crystal	symmetry	case	method	remark	result	measured
Mg₄S₅Sr	C2/m, no. 12	-	DFT-r2SCAN	-	mean electronic dielectric constant ε∞ 4.885; polarization-averaged long-wavelength refractive index 2.210	-
wurtzite InP	P6₃mc, no. 186	-	DFT-PBEsol	doubtful	mean electronic dielectric constant ε∞ 11.62; polarization-averaged long-wavelength refractive index 3.408	InP (F-43m): electronic permittivity 9.52 (300 K), refractive index 3.17 (at 1500 nm)
Ba₂Br₃H₃O₃Sr	R3, no. 146	-	r²SCAN+D3(BJ)	-	mean electronic dielectric constant ε∞ 3.028; polarization-averaged long-wavelength refractive index 1.740; ne − no -0.044	-
F₈HfTh	I4̄m2, no. 119	-	EV93	-	mean electronic dielectric constant ε∞ 2.480; polarization-averaged long-wavelength refractive index 1.575; ne − no -0.099	-
La2GeCN4F2	C2/m	-	DFT-PBEsol	-	mean electronic dielectric constant ε∞ 4.936; polarization-averaged long-wavelength refractive index 2.222	-
AsBaN₄P	Cc, no. 9	-	EV93	-	mean electronic dielectric constant ε∞ 4.800; polarization-averaged long-wavelength refractive index 2.191	-
MgO	P42/mnm	-	r²SCAN+D3(BJ)	-	mean electronic dielectric constant ε∞ 2.757; polarization-averaged long-wavelength refractive index 1.660; ne − no -0.014	MgO (Fm-3m): electronic permittivity 2.95 (square of refractive index); MgO (periclase, Fm-3m): refractive index 1.737 (single crystal, at 589 nm, synthetic)
B₃Ca₄LaO₁₀	Cm, no. 8	-	DFT-PBEsol	-	mean electronic dielectric constant ε∞ 3.287; polarization-averaged long-wavelength refractive index 1.813	-
As₂BrClSr₄	P2/m, no. 10	-	EV93	-	mean electronic dielectric constant ε∞ 5.116; polarization-averaged long-wavelength refractive index 2.262	-
MgO₈Y₄Zn	F4̄3m, no. 216	-	DFT-r2SCAN	-	mean electronic dielectric constant ε∞ 3.666; polarization-averaged long-wavelength refractive index 1.915; ne − no 0.000	-
GeRhV	F4̄3m, no. 216	-	DFT-PBEsol	doubtful	mean electronic dielectric constant ε∞ 32.07; average κL at 300 K 27.55 W/(m·K); κl,avg (300 K, no isotope scattering) 28.52 W/(m·K); polarization-averaged long-wavelength refractive index 5.663	-
Rb4Pd2Se3S	Cm	-	r²SCAN+D3(BJ)	-	mean electronic dielectric constant ε∞ 5.531; polarization-averaged long-wavelength refractive index 2.352	-
BeMg₃SSeTe₂	Cm, no. 8	-	DFT-PBEsol	-	mean electronic dielectric constant ε∞ 5.768; polarization-averaged long-wavelength refractive index 2.402	-
Al₂As₃Ga	Pmn2₁, no. 31	-	DFT-PBEsol	doubtful	mean electronic dielectric constant ε∞ 10.70; average κL at 300 K 33.39 W/(m·K); κl,avg (300 K, no isotope scattering) 33.64 W/(m·K); polarization-averaged long-wavelength refractive index 3.271	-
Li₂S₂ScSe₂Tl	P1, no. 1	-	DFT-PBEsol	-	mean electronic dielectric constant ε∞ 6.150; polarization-averaged long-wavelength refractive index 2.480	-
KNa₂P	Fm3̄m, no. 225	-	DFT-PBEsol	doubtful	mean electronic dielectric constant ε∞ 7.096; polarization-averaged long-wavelength refractive index 2.664	-
SrYAgTe3	Cmcm	-	DFT-PBEsol	doubtful	mean electronic dielectric constant ε∞ 9.804; polarization-averaged long-wavelength refractive index 3.131	-
KO₄Pd₂Rb₃	Cm, no. 8	-	DFT-PBEsol	-	mean electronic dielectric constant ε∞ 4.563; polarization-averaged long-wavelength refractive index 2.136	-
Cd₃Mg₂SeTe₄	I4̄m2, no. 119	-	DFT-PBEsol	doubtful	mean electronic dielectric constant ε∞ 7.327; polarization-averaged long-wavelength refractive index 2.707	-
AlNaSe₂	I4̄2d, no. 122	-	N12	-	mean electronic dielectric constant ε∞ 4.661; polarization-averaged long-wavelength refractive index 2.159; ne − no 0.006	-
Cu₄S₃Se₅Si₂Zn₂	P1, no. 1	applied [001]–[100] shear of +6.75%	r²SCAN+D3(BJ)	doubtful	mean electronic dielectric constant ε∞ 7.491; polarization-averaged long-wavelength refractive index 2.737	-
Br₄Cs₂I₂Th	C2/m, no. 12	-	DFT-PBEsol	-	mean electronic dielectric constant ε∞ 3.521; polarization-averaged long-wavelength refractive index 1.877	-
Cd₆S₅Se	P3m1, no. 156	-	DFT-PBEsol	doubtful	mean electronic dielectric constant ε∞ 6.667; average κL at 300 K 7.400 W/(m·K); phonon thermal conductivity κph in the plane normal to c at 300 K 7.966 W/(m·K); lattice thermal conductivity κL along c at 300 K 6.269 W/(m·K); κl,avg (300 K, no isotope scattering) 7.657 W/(m·K); polarization-averaged long-wavelength refractive index 2.582	-
CaO₆Sb₂Ti	R3, no. 146	-	DFT-PBEsol	-	mean electronic dielectric constant ε∞ 5.412; polarization-averaged long-wavelength refractive index 2.326; ne − no -0.206	-
Se₂Si	P6₃22, no. 182	-	DFT-r2SCAN	doubtful	mean electronic dielectric constant ε∞ 6.585; polarization-averaged long-wavelength refractive index 2.566	-
MgZn3Se4	P-4m2	-	AM05	-	mean electronic dielectric constant ε∞ 6.477; polarization-averaged long-wavelength refractive index 2.545; ne − no -0.036	-
GeSe₂	I4̄2d, no. 122	-1.5% equibiaxial strain in (110)	r²SCAN+D3(BJ)-ATM	-	mean electronic dielectric constant ε∞ 6.595; polarization-averaged long-wavelength refractive index 2.568	unstrained GeSe2 (phase not stated): refractive index 2.65 (at 589 nm, least principal value)
AlAu₂InS₂Se₂	C2, no. 5	-3% equibiaxial strain in (010)	DFT-PBEsol	-	mean electronic dielectric constant ε∞ 8.658; polarization-averaged long-wavelength refractive index 2.942	-
ScZnRhO4	Imma	-	DFT-r2SCAN	doubtful	mean electronic dielectric constant ε∞ 5.407; polarization-averaged long-wavelength refractive index 2.325	-
Ag₂S₂Sr	I4₁/amd, no. 141	-	DFT-PBEsol	-	mean electronic dielectric constant ε∞ 6.744; polarization-averaged long-wavelength refractive index 2.597	-
Au₂BaS₃SeSi	P1, no. 1	-	DFT-PBEsol	doubtful	mean electronic dielectric constant ε∞ 7.253; polarization-averaged long-wavelength refractive index 2.693	-
AlCuSSe	Cc, no. 9	-	DFT-PBEsol	-	mean electronic dielectric constant ε∞ 7.593; polarization-averaged long-wavelength refractive index 2.756	-